With r2SCAN+rVV10 on r2SCAN geometries, we obtain for decohesion at a (0001) layer of nickel atoms substituting for ruthenium in Ru (ruthenium) [P6$_3$/mmc] (3.95 Ni per nm² or 1 per 4 primitive cells of the plane, neutral cell, cut between atomic planes 2.13 Å apart) (remark: not checked against measurements) a rigid ΔW$_{sep}$ per Ni atom (doped minus pure crystal) of -0.64 eV, a maximum traction under rigid separation (estimated at the r2SCAN peak-traction opening) of 39.8 GPa and a relative change in maximum cleavage stress with respect to the pristine crystal, estimated at the separation where the r²SCAN traction peaks of -5.3 %.